First-principles data

crystal & space group & system & functional & result \\
\hline
Cs2PbBrI3 & Immm, no. 71 & (001) in-plane biaxial strain of +0.8% & r2SCAN meta-GGA & E_strain 0.671 meV per atom; ⟨σ∥⟩ (tension positive) 0.255 GPa \\
Cu2ZnSiS4 & Pc & -1.2% biaxial strain in the (100) plane & SevenNet-l3i5 (machine-learned potential) & E_strain 1.875 meV per atom; ⟨σ∥⟩ (tension positive) -1.371 GPa \\
Zn4AsPN6 & Cm, no. 8 & (010) biaxial strain, ε∥ = +2%, ε⊥ = 0 & PBEsol+D3(BJ) & E_strain 11.08 meV per atom; ⟨σ∥⟩ (tension positive) 7.927 GPa \\
AgSnSb & F-43m, no. 216 & [001] axis strained by +2.25%, remaining dimensions unchanged & DFT (PBEsol) & E_strain 3.217 meV per atom; uniaxial tensile stress (negative in compression) 1.897 GPa \\
zinc-blende AlSb & - & [111] axis strained by -3%, remaining dimensions unchanged & PET-OMat-S (machine-learned potential) & E_strain 8.559 meV per atom; uniaxial tensile stress (negative in compression) -3.086 GPa \\
Au2AgNiIn2 & C2, no. 5 & (010) in-plane biaxial strain of +1% & PET-OMat-S (machine-learned potential) & E_strain 1.211 meV per atom; ⟨σ∥⟩ (tension positive) 1.014 GPa \\
KRbIn2As2O & Cm, no. 8 & sheared by +0.75% between the [010] and [100] axes & WC & E_strain 0.090 meV per atom; τ 0.143 GPa \\
Ga2NAs & P-4m2, no. 115 & sheared by +1.5% between the [110] and [001] axes & DFT (PBEsol) & E_strain 0.755 meV per atom; τ 0.992 GPa \\
NaGaO2 & I-42d & -3% biaxial strain in the (100) plane, other dimensions held & r2SCAN meta-GGA & E_strain 13.91 meV per atom; ⟨σ∥⟩ (tension positive) -6.167 GPa \\
GaBr2I & P63/mmc, no. 194 & (11-20) in-plane biaxial strain of -0.5% & PET-OMat-S (machine-learned potential) & E_strain 0.180 meV per atom; ⟨σ∥⟩ (tension positive) -0.112 GPa \\
AuSiAs & R3m, no. 160 & under uniaxial strain of +1.5% in the [11-20] direction & DFT (PBEsol) & E_strain 1.414 meV per atom; uniaxial tensile stress (negative in compression) 1.346 GPa \\
K3ScCl6 & R-3, no. 148 & under uniaxial strain of +0.8% in the [0001] direction & DFT (PBEsol) & E_strain 0.102 meV per atom; uniaxial tensile stress (negative in compression) 0.136 GPa \\